bare α-Al2O3(0001), I atom (bonded to Si, and to Al of the surface) of intact adsorbed SiH2I2, coverage 0.73 per nm² | r2SCAN ΔSCF on r2SCAN+rVV10 geometries (remark: not checked against measurements; at best metastable, as a reacted form is lower) | ΔEB(I 3d5/2) relative to Si-bonded I in SiH2I2 gas -1.05 eV | I 3d5/2 binding-energy shift excluding final-state relaxation, relative to I bound to Si in gaseous SiH2I2 0.18 eV | screening term in ΔEB(I 3d5/2) relative to Si-bound I in SiH2I2(g) -1.23 eV